DFT results

Ga₂SbI (P6̄m2); DFT (LDA); volume 31.8 Å³/atom
GaAl₇As₄Sb₄ (Cm), +3% biaxial strain in the (100) plane; PET-MAD-S 1.6 (machine-learned potential); volume 27.3 Å³/atom